Calculated properties

## W (Pm-3n), O bound to a monovacancy, the lowest of the inequivalent W sites, vacancies in equilibrium, under 1 bar of O2, if no compound forms
RPBE on rescaled r2SCAN geometries results
remark: not checked against measurements
base-10 logarithm of the solid solubility of oxygen at 100 °C in atoms per matrix atom: -30.6
base-10 logarithm of the solid solubility of oxygen at 400 °C in atoms per matrix atom: -18.8
base-10 logarithm of the solid solubility of oxygen at 800 °C in atoms per matrix atom: -13.2

## gaseous BMeBr2, name: dibromo(methyl)borane
binary-encounter-Bethe (BEB) theory on Hartree-Fock orbitals with an ωB97M-V threshold results
remark: not checked against measurements
total electron impact ionisation cross-section at 12 eV: 0.354 Å²
total electron impact ionisation cross-section at 15 eV: 1.92 Å²
total electron impact ionisation cross-section at 20 eV: 4.98 Å²
total electron impact ionisation cross-section at 30 eV: 8.91 Å²
total electron impact ionisation cross-section at 50 eV: 11.8 Å²
total electron impact ionisation cross-section at 70 eV: 12.2 Å²

## P63mc ZnO containing 2.6×10²¹ cm⁻³ of Ca_Zn substitutional defects (6.25% of Zn sites), periodic array of neutral dopants, at the undoped r2SCAN lattice, no spin-orbit coupling
HSE06 on r2SCAN geometries results
remark: not checked against measurements
host-band free-carrier density normalised to the dopant density: 0.00
calculated host Eg without dopants: 2.514 eV
calculated gap between occupied and unoccupied bands of the doped supercell at the sampled k-points: 2.679 eV

## silicon nitride wet-etch step in which aqueous H3O⁺ breaks the Si-N bond of the model cluster SiF3-NH2 by acid hydrolysis, 3 further explicit waters, etchant at 1 mol/L, associative path
PBE0-D3(BJ)/SMD//B3LYP-D4 results
remark: this method missed its lab check; probably too high, as the hydronium must stay beside the bond
ΔG of the product complex vs. separated reactants (25 °C): -55.9 kJ/mol

## gas-phase reaction WCl5 + HCOOH → W(HCOO)Cl4 + HCl
transition-state theory with Eckart tunneling on ωB97M-V//ωB97X-D3(BJ) results
remark: this method missed its lab check on rates; strong spin-orbit coupling is left out
log10 of the bimolecular rate constant in cm³/(molecule·s) at 100 °C (high-pressure limit): -14.1
log10 of the bimolecular rate constant in cm³/(molecule·s) at 200 °C (high-pressure limit): -13.9
log10 of the bimolecular rate constant in cm³/(molecule·s) at 300 °C (high-pressure limit): -13.8
log10 of the bimolecular rate constant in cm³/(molecule·s) at 400 °C (high-pressure limit): -13.7

## thermal (plasma-free) ALD of Mo on Mo(110), MoO2Br2 + HCOOH chemistry, doses: 10 Pa for 2 s then 100 Pa for 10 s, with 5 s purges
a mean-field microkinetic model on optB88-vdW//rev-vdW-DF2 (worse than guessing on published processes) results
remark: this model missed its lab check; saturation is unsure, as dense layers rebuild the surface; no growth of Mo, with solid C favoured; that may be false, as this functional puts deposition too far uphill; not yet steady
net per-cycle Mo growth at 100 °C: 0.027 atoms/nm²

## clean TiN(100) surface, reaction [C2H5O]* + Mo(PhEt)2 → [C2H5O]Mo(PhEt)* + PhEt (Mo(PhEt)2 = bis(ethylbenzene)molybdenum) at a full inhibitor layer of ethanol (bound by EtOH → C2H5O* + ½ H2; 6.7 per nm²), 1.78 nm² cell
r2SCAN+rVV10 results
remark: not checked against measurements; a spectator ligand has slipped on or left its metal; other bonds change too
ΔE, separated reactants → adsorbed products: 0.84 eV
reaction energy from the separated reactants to the separated products: 1.32 eV

## H2O on clean β-Si3N4(0001), coverage 0.67 per nm², reacted: split into OH (on Si) and H (on N), 1 O-H bond opened
HSE06-D3//r2SCAN+rVV10 results
remark: not checked against measurements; the surface is metastable, as it has a lower form; other products may be lower
reactive adsorption energy from the gas (negative if exothermic): -4.11 eV